DFT results

amorphous InGaZnO4 of low density (4.75 g/cm³), metal with a share of the trapped electrons at an O vacancy holding one H (charge -1; with two electrons trapped on metals) | HSE06 ΔSCF on r²SCAN geometries (remark: not checked against measurements; a learned potential made the glass; some sites may ionize in a larger cell; some sites aren't minima in HSE06; some sites include a lasting rearrangement of the glass; most sites are probably less stable than at charge +1) | 1-standard-deviation spread of the In 3d XPS chemical shift over the 26 sites at which that atom is indium 0.49 eV